Simulation summary

Compound, Space group, Theory, Remark, Result
Sn2HfS3Se3, P3m1, rVV10, -, elastic constant C13 14.28 GPa; elastic constant C33 35.67 GPa; elastic constant C44 8.01 GPa; Poisson's ratio (Hill average) 0.269
Mg3ZnSe4, "R-3m, No. 166", PBEsol, -, elastic constant C13 39.73 GPa; elastic constant C33 127.8 GPa; elastic constant C44 40.67 GPa; Poisson's ratio (Hill average) 0.252; longitudinal speed of sound in a polycrystal 5.095 km/s; transverse speed of sound in a polycrystal 2.934 km/s
MnAlH6, R-3, r2SCAN, doubtful: it relaxed to a cell whose proportions differ from the given one's by over 8%, elastic constant C13 16.41 GPa; elastic constant C33 77.09 GPa; elastic constant C44 36.57 GPa; largest spin moment on one atom 3.296 μB; Poisson's ratio (Hill average) 0.035; longitudinal speed of sound in a polycrystal 5.499 km/s
Mg4SSe2Te, "R3m, No. 160", PBEsol, -, elastic constant C13 31.08 GPa; elastic constant C33 76.20 GPa; elastic constant C44 11.67 GPa; Poisson's ratio (Hill average) 0.357; longitudinal speed of sound in a polycrystal 4.499 km/s; transverse speed of sound in a polycrystal 2.122 km/s
Zn2Mg2SeTe3, "R3m, No. 160", PBEsol, -, elastic constant C13 28.21 GPa; elastic constant C33 78.60 GPa; elastic constant C44 12.97 GPa; Poisson's ratio (Hill average) 0.333; longitudinal speed of sound in a polycrystal 3.823 km/s; transverse speed of sound in a polycrystal 1.915 km/s
La2AuCu, "P4/mmm, No. 123", HSE06, -, elastic constant C13 42.11 GPa; elastic constant C33 84.44 GPa; elastic constant C44 22.67 GPa; Poisson's ratio (Hill average) 0.320; longitudinal speed of sound in a polycrystal 3.245 km/s; transverse speed of sound in a polycrystal 1.669 km/s
ScIn3GaN5, "R3m, No. 160", PBEsol, -, elastic constant C13 88.49 GPa; elastic constant C33 265.2 GPa; elastic constant C44 42.21 GPa; Poisson's ratio (Hill average) 0.335; longitudinal speed of sound in a polycrystal 5.952 km/s; transverse speed of sound in a polycrystal 2.967 km/s
TiVTaS6, "P3m1, No. 156", r2SCAN+D3(BJ), -, elastic constant C13 13.19 GPa; elastic constant C33 49.04 GPa; elastic constant C44 16.28 GPa; largest spin moment on one atom 1.197 μB; Poisson's ratio (Hill average) 0.230
CdHfZn, I4mm, PBEsol, -, elastic constant C13 76.66 GPa; elastic constant C33 138.7 GPa; elastic constant C44 70.10 GPa; Drude plasma energy (mean over directions) 5.102 eV; Drude plasma energy (in the basal plane) 5.721 eV; Drude plasma energy (along c) 3.553 eV
BaGeP2, "I-42d, No. 122", PBEsol, -, elastic constant C13 29.38 GPa; elastic constant C33 53.52 GPa; elastic constant C44 19.61 GPa; Poisson's ratio (Hill average) 0.298; longitudinal speed of sound in a polycrystal 4.286 km/s; transverse speed of sound in a polycrystal 2.297 km/s
SrLa2S2F4, "I4/mmm, No. 139", PBEsol, -, elastic constant C13 65.73 GPa; elastic constant C33 141.2 GPa; elastic constant C44 47.41 GPa; Poisson's ratio (Hill average) 0.284; longitudinal speed of sound in a polycrystal 5.405 km/s; transverse speed of sound in a polycrystal 2.970 km/s
CaWSe4, "I41/a, No. 88", PBEsol, -, elastic constant C13 29.14 GPa; elastic constant C33 39.71 GPa; elastic constant C44 7.89 GPa; Poisson's ratio (Hill average) 0.378; longitudinal speed of sound in a polycrystal 2.996 km/s; transverse speed of sound in a polycrystal 1.329 km/s
Sn3Ge2S10, "P-3m1, No. 164", rVV10, -, elastic constant C13 17.37 GPa; elastic constant C33 33.52 GPa; elastic constant C44 9.70 GPa; Poisson's ratio (Hill average) 0.274
Ga3Al5Sb8, R3m, PBEsol, -, elastic constant C13 27.78 GPa; elastic constant C33 103.8 GPa; elastic constant C44 26.34 GPa; Poisson's ratio (Hill average) 0.263; Vickers hardness (empirical estimate) 4.501 GPa; longitudinal speed of sound in a polycrystal 4.430 km/s
RbLi2As, R-3m, PBEsol, -, elastic constant C13 0.37 GPa; elastic constant C33 34.77 GPa; elastic constant C44 5.31 GPa; Poisson's ratio (Hill average) 0.215
CoAu2AgIn, "P3m1, No. 156", PBEsol, -, elastic constant C13 80.20 GPa; elastic constant C33 193.5 GPa; elastic constant C44 29.03 GPa; largest spin moment on one atom 1.344 μB; Poisson's ratio (Hill average) 0.405; longitudinal speed of sound in a polycrystal 3.488 km/s